TiAu4 [I4/m], (110) surface | r2SCAN meta-GGA | surface energy: 1.31 J/m2
FePd [I41/amd], (112) surface | r2SCAN meta-GGA | surface energy: 1.67 J/m2
Cs₂FeVS₄(1 1 1) surface [F222] | r2SCAN+rVV10 (remark: perhaps lowered by a distortion) | surface energy: 0.09 J/m2
Zn₂Ti₃O₈(1 3 1) surface [Cmce] | r2SCAN meta-GGA (remark: perhaps lowered by a distortion) | surface energy: 0.83 J/m2
Ta3Ni4Sn4 [I-42m], (102) surface, no spin | r2SCAN meta-GGA | surface energy: 1.82 J/m2
trigonal Cs3Sb2Br9 [P-3m1], (01-12) surface | r2SCAN meta-GGA | surface energy: 0.11 J/m2
Ag3Sn2Ge3P6 [I-43m], (321) surface | r2SCAN meta-GGA (remark: may be polar) | surface energy: 0.84 J/m2
CsK₂NaGe₂Si₂(0 1 0) surface [Pnma] | r2SCAN meta-GGA (remark: may be polar) | surface energy: 0.33 J/m2